Calculations on pyrite-type osmium dioxide with DFT (PBEsol) yield a logarithmically averaged phonon energy ħω_log of 46.6 meV and a λ⟨ω²⟩ of 1055 meV².
With DFT (PBEsol), we obtain for MgInBiH (space group P4/nmm, no. 129) a logarithmically averaged phonon energy ħω_log of 6.3 meV, a London magnetic penetration depth of the defect-free crystal of 45 nm, a superconducting coherence length in the clean limit of 174 nm, a superconducting gap anisotropy on the Fermi surface of 37 % and a λ⟨ω²⟩ of 314 meV².
Calculations on TlInPb2 (space group P4/mmm, no. 123) with DFT (PBEsol) yield a logarithmically averaged phonon energy ħω_log of 4.7 meV, a London magnetic penetration depth of the defect-free crystal of 36 nm, a superconducting coherence length in the clean limit of 180 nm, a superconducting gap anisotropy on the Fermi surface of 27 % and a λ⟨ω²⟩ of 40 meV².
With DFT (PBEsol), we obtain for PdBi2 (space group Fm-3m) a logarithmically averaged phonon energy ħω_log of 8.8 meV and a λ⟨ω²⟩ of 29 meV².
Calculations on CaIrIn5 (space group P4/mmm, no. 123) with DFT (PBEsol) yield a logarithmically averaged phonon energy ħω_log of 9.2 meV and a λ⟨ω²⟩ of 52 meV².
Calculations on Ti3Ta2Sb (space group P4/mmm, no. 123) with DFT (PBEsol) yield a logarithmically averaged phonon energy ħω_log of 15.3 meV, a London magnetic penetration depth of the defect-free crystal of 63 nm, a superconducting coherence length in the clean limit of 59 nm, a superconducting gap anisotropy on the Fermi surface of 61 % and a λ⟨ω²⟩ of 241 meV².
Calculations on NiRhH2 (space group R-3m, no. 166) with DFT (PBEsol) yield a logarithmically averaged phonon energy ħω_log of 26.8 meV, a London magnetic penetration depth of the defect-free crystal of 41 nm, a superconducting coherence length in the clean limit of 3927 nm and a λ⟨ω²⟩ of 690 meV².
Calculations on Zr2TiN3 (space group P-3m1, no. 164) with DFT (PBEsol) yield a logarithmically averaged phonon energy ħω_log of 32.0 meV, a London magnetic penetration depth of the defect-free crystal of 35 nm, a superconducting coherence length in the clean limit of 79 nm, a superconducting gap anisotropy on the Fermi surface of 38 % and a λ⟨ω²⟩ of 1093 meV².